[rev-vdW-DF2] Zr2PdAl (space group P4/mmm), Hf substitutional on Zr (Hf_{Zr}), 1 in 16 (remark: doubtful: it includes the strain energy of another functional's geometry): substitution energy = 0.00 eV
[DFT-LDA] MgZrPd2, (110)-oriented slab, about 9 Å thick: workfunction = 3.81 eV
[r²SCAN] Sr2Pd4PAs3 (space group P-4m2), Ge substitutional on As (Ge_{As}) (5-fold site), 1 in 12: N(E) within ~0.4 eV of EF = 0.468 states/eV per atom
[mBEEF] Zr2BTe (space group P63/mmc): N(E) within ~0.4 eV of EF = 0.421 states/eV per atom
[MACE-MPA-0 (machine-learned potential)] BaRhPt2Ga4 (space group R-3m): lowest ω_opt(Γ) (< 0 if imaginary) = 53.10 cm⁻¹
[r²SCAN] TaSe4 (space group P4/mcc), (110) surface, 12.5 Å film: N(E) within ~0.2 eV of EF = 0.216 states/eV per atom
[optB88-vdW] Cd5ZnS2Se4 (space group Cm), neutral Zn self-interstitial (Zn_{i}), 36-atom cell, from the pure elements (remark: doubtful: it includes the strain energy of another functional's geometry): formation energy = 1.73 eV
[HSE] PdNi5 (space group P-6m2), (11-20) facet, 7.6 Å film: calculated band gap = 0.00 eV
[r2SCAN+D4] RbK4CuSb2 (space group R-3m): average electron effective mass = 0.22 m0
[HSE] MnFe6CoB4 (space group Cmm2), neutral vacancy on the Fe sublattice (V_{Fe}) (next to 4 B, 10 Fe and 1 Mn), 36-atom cell, from the pure elements (remark: doubtful: it includes the strain energy of another functional's geometry): formation energy = 2.02 eV
[GAM] SrYO (space group C2/m), (110) surface, 7.8 Å film: N(E) within ~0.2 eV of EF = 0.910 states/eV per atom
[HSE] Zr2InN (space group P63/mmc), Bi substituting for In, 1 in 8: substitution energy = 0.56 eV
[r2SCAN-L] InSnSb (space group P3m1), Ga substitutional on Sn (Ga_{Sn}), 11.1% Ga: N(E) within ~0.4 eV of EF = 0.418 states/eV per atom
[GGA-PBEsol] cupric oxide (CuO) (space group P42/mmc), Ge substitutional on O (Ge_{O}), 25% Ge: N(E) within ~0.4 eV of EF = 0.149 states/eV per atom
[GGA-PBEsol] LaY3O6 (space group R3), neutral vacancy on the La sublattice (V_{La}), 70-atom cell: net spin magnetization integrated over the cell = 3 Bohr magnetons, largest atomic spin magnetic moment = 0.403 Bohr magnetons
[PET-MAD-S 1.6 (machine-learned potential)] Mg2Sn5 (space group P4/mbm), (1 0 1) facet, 7.7 Å film: surface energy per unit area = 0.57 J m-2